DFT results

When Ba2Au2Zn3 [#12] is calculated with r²SCAN, the states at the Fermi level is 0.63 per eV per atom.

We ran r2SCAN+rVV10 on Ba6Si2I3Cl [#12] and found that its states at the Fermi level is 0.12 per eV per atom.

When Sc4PtCu2Ag [#166] is calculated with r²SCAN, the states at the Fermi level is 0.63 per eV per atom.

When ordered Mg2.5Zn2.5Pd [#71] is calculated with r²SCAN, the states at the Fermi level is 0.26 per eV per atom.